Computed values

hybrid DFT (HSE06) run on hexagonal LiBC (P63/mmc, No. 194) finished: calculated band gap = 1.62 eV
r2SCAN+rVV10 run on orthorhombic SrMg2Pd (Cmcm, No. 63) finished: density = 4.02 g/cm³, energy above competing phases = -13 meV/atom, cohesive energy = 2.93 eV/atom, states at Fermi level = 0.60 per eV per atom